Computed values

orthorhombic MgPt3Cu2 (Cmmm) by r²SCAN -> absorptive part of the interband relative permittivity at 3 eV 13, absorptive part of the interband relative permittivity at 5 eV 5.6
orthorhombic Y2In3 (Cmce) by r²SCAN -> absorptive part of the interband relative permittivity at 0.5 eV 48, absorptive part of the interband relative permittivity at 0.75 eV 27, absorptive part of the interband relative permittivity at 1 eV 23, absorptive part of the interband relative permittivity at 1.25 eV 22, absorptive part of the interband relative permittivity at 1.5 eV 19, absorptive part of the interband relative permittivity at 2 eV 16
orthorhombic Sc4BiS2 (Cmcm) by r²SCAN -> absorptive part of the interband relative permittivity at 0.5 eV 73, absorptive part of the interband relative permittivity at 0.75 eV 47, absorptive part of the interband relative permittivity at 1 eV 23, absorptive part of the interband relative permittivity at 1.25 eV 19, absorptive part of the interband relative permittivity at 1.5 eV 16, absorptive part of the interband relative permittivity at 2 eV 13
monoclinic Pd3Cu2Au4 (C2/m) by r²SCAN -> absorptive part of the interband relative permittivity at 3 eV 10, absorptive part of the interband relative permittivity at 5 eV 5.0
tetragonal FePd2Pt2 (I4/mmm) by r²SCAN -> absorptive part of the interband relative permittivity at 0.5 eV 106, absorptive part of the interband relative permittivity at 0.75 eV 78, absorptive part of the interband relative permittivity at 1 eV 51, absorptive part of the interband relative permittivity at 1.25 eV 44, absorptive part of the interband relative permittivity at 1.5 eV 37, absorptive part of the interband relative permittivity at 2 eV 22
orthorhombic SrRhPdAl5 (Imm2) by r²SCAN -> absorptive part of the interband relative permittivity at 0.5 eV 62, absorptive part of the interband relative permittivity at 0.75 eV 47, absorptive part of the interband relative permittivity at 1 eV 43, absorptive part of the interband relative permittivity at 1.25 eV 31, absorptive part of the interband relative permittivity at 1.5 eV 19, absorptive part of the interband relative permittivity at 2 eV 11
Y2Au6Al (P-3m1) by r²SCAN -> absorptive part of the interband relative permittivity at 3 eV 4.2, absorptive part of the interband relative permittivity at 5 eV 7.2
monoclinic Zn7Ga5 (C2/m) by r²SCAN -> absorptive part of the interband relative permittivity at 3 eV 8.6, absorptive part of the interband relative permittivity at 5 eV 1.4
V4AuGeC2 (P-6m2) by r²SCAN -> absorptive part of the interband relative permittivity at 0.5 eV 49, absorptive part of the interband relative permittivity at 0.75 eV 53, absorptive part of the interband relative permittivity at 1 eV 51, absorptive part of the interband relative permittivity at 1.25 eV 45, absorptive part of the interband relative permittivity at 1.5 eV 29, absorptive part of the interband relative permittivity at 2 eV 23
Sr2InSn3 (Cm) by r²SCAN -> absorptive part of the interband relative permittivity at 0.5 eV 44, absorptive part of the interband relative permittivity at 0.75 eV 34, absorptive part of the interband relative permittivity at 1 eV 27, absorptive part of the interband relative permittivity at 1.25 eV 28, absorptive part of the interband relative permittivity at 1.5 eV 31, absorptive part of the interband relative permittivity at 2 eV 21
tetragonal HfTa2Ru3 (P4/mmm) by r²SCAN -> absorptive part of the interband relative permittivity at 3 eV 26, absorptive part of the interband relative permittivity at 5 eV 16
Ti3Ni2Ir2 (C2/m) by r²SCAN -> absorptive part of the interband relative permittivity at 0.5 eV 71, absorptive part of the interband relative permittivity at 0.75 eV 58, absorptive part of the interband relative permittivity at 1 eV 37, absorptive part of the interband relative permittivity at 1.25 eV 32, absorptive part of the interband relative permittivity at 1.5 eV 35, absorptive part of the interband relative permittivity at 2 eV 31